Simulation summary

Crystal & System & Theory & d$_{mean}$(Ge–O_phenolic) [Å] & Mean Ge–O bond length to the ligand's carbonyl group [Å] & Average germanium–hydroxide bond distance [Å] & Mean Ge–O(H2O) bond length [Å] & Number of H-bonds donated by the solute to the outer waters & Number of solute–outer water hydrogen bonds with the solute as acceptor \\
\hline
[Ge(C$_6$H$_5$O$_3$)(OH)$_3$(H$_2$O)] in water & octahedral, singlet, ligand bound by 1 carbonyl O and 1 phenolic O; ligand, in any protonation state: maltolate & B3LYP-D4/C-PCM with 12 explicit outer waters & 1.915 & 2.019 & 1.853 & 2.046 & 4 & 6 \\